Cs2PdHgI6 (space group I4/mmm, No. 139), neutral Hg_Pd defect, 40-atom cell, from the pure elements by MACE-MPA-0 (machine-learned potential) => energy of formation 0.0 eV
GeSb2Se4 (space group R-3m, No. 166), neutral V_Ge defect, 28-atom cell, from the pure elements by SCAN (remark: doubtful: it includes the strain energy of another functional's geometry) => energy of formation 0.6 eV
Co3PtGeSi3 (space group R3), neutral Co-on-Pt antisite, 32-atom cell, from the pure elements by GGA-PBE => energy of formation -0.7 eV
GeSi5N8 (space group Pm, No. 6), neutral Ge_Si defect (site 4 of 5), 28-atom cell, from the pure elements by GGA-PBEsol => energy of formation 2.5 eV
orthorhombic perovskite BaTiO3, neutral H_i defect, 30-atom cell, from the pure elements by r²SCAN (remark: doubtful: it includes the strain energy of another functional's geometry) => energy of formation 1.3 eV
IrPt2Ni5Si8 (space group Pm, No. 6), neutral Pt_Ni defect (site 2 of 5), 32-atom cell, from the pure elements by LDA (remark: doubtful: it includes the strain energy of another functional's geometry) => energy of formation -0.3 eV
VNbS4 (space group P-6m2), neutral Nb vacancy, 24-atom cell, from the pure elements by LDA (remark: doubtful: it includes the strain energy of another functional's geometry) => energy of formation 5.8 eV
antifluorite Rb2Te, neutral V_Rb defect, 24-atom cell, Te-rich by r2SCAN+rVV10 (remark: doubtful: it includes the strain energy of another functional's geometry) => energy of formation 1.2 eV
YScSi2O7 (space group C2/m), neutral O vacancy (site 5 of 5), 44-atom cell, from the pure elements by r²SCAN => energy of formation 6.2 eV
HfZr (space group P-6m2, No. 187), neutral V_Hf defect, 36-atom cell, Hf-rich by r²SCAN => energy of formation 2.5 eV
In2Ga3N5 (space group R3m, No. 160), neutral Li_i defect, 30-atom cell, from the pure elements by GGA-PBE (remark: doubtful: it includes the strain energy of another functional's geometry) => energy of formation 0.6 eV
AcH2 (space group Fm-3m, No. 225), neutral V_Ac defect, 48-atom cell, H-rich by r2SCAN+D3(BJ) => energy of formation 1.7 eV
HfZr2TiO8 (space group I-4, No. 82), neutral Ti_i defect, 24-atom cell, from the pure elements by r²SCAN => energy of formation 1.6 eV
ThRhAl (space group P31m), neutral Rh vacancy (next to 6 Al and 3 Th), 27-atom cell, from the pure elements by r²SCAN => energy of formation 3.6 eV
InTe (space group P6_3/mmc, No. 194), neutral Te_In defect, 32-atom cell, Te-rich by SevenNet-0+D3(BJ) (machine-learned potential) => energy of formation 0.6 eV
GeSi3 (space group P-4m2), neutral Ge-on-Si antisite (next to 4 Si), 32-atom cell, Ge-rich by GGA-PBE (remark: doubtful: it includes the strain energy of another functional's geometry) => energy of formation 0.1 eV
TaWS2Se2 (space group P3m1, No. 156), neutral V_Ta defect, 24-atom cell, from the pure elements by rev-vdW-DF2 => energy of formation 4.1 eV
KSnAs (space group P6_3mc, No. 186), neutral Li_i defect, 24-atom cell, from the pure elements by MACE-MPA-0 (machine-learned potential) => energy of formation 0.2 eV
Cd2Zn2S3Se (space group P3m1, No. 156), neutral V_Cd defect (next to 1 S and 3 Se), 32-atom cell, from the pure elements by SCAN (remark: doubtful: it includes the strain energy of another functional's geometry) => energy of formation 2.9 eV
Mo6SnS8 (space group R-3, No. 148), neutral V_S defect (3-fold site), 30-atom cell, from the pure elements by GGA-PBE => energy of formation 2.7 eV
Ti3MoSi2C6 (space group C2, No. 5), neutral V_Si defect, 36-atom cell, from the pure elements by PET-OMat-S (machine-learned potential) => energy of formation 3.3 eV
ScGeSbTe4, neutral Te_Sb defect in a sheet, 28-atom cell, from the pure elements by MACE-MPA-0 (machine-learned potential) => energy of formation -0.7 eV
Sn2GeSiO8 (space group Cmm2, No. 35), neutral V_O defect (site 2 of 4), 24-atom cell, from the pure elements by GGA-PBEsol => energy of formation 4.3 eV
TaNbCo6 (space group P4/mmm), neutral Nb vacancy, 32-atom cell, from the pure elements by GGA-PBE => energy of formation 3.8 eV